DFT results

formula & case & method & remark & calculated electronic band gap [eV] \\
\hline
an antiparallel bilayer of CaI2 in AbC AcB stacking & sites lettered from the bottom, anions in capitals & HSE06 on r2SCAN+rVV10 geometries & not checked against measurements & 4.89 \\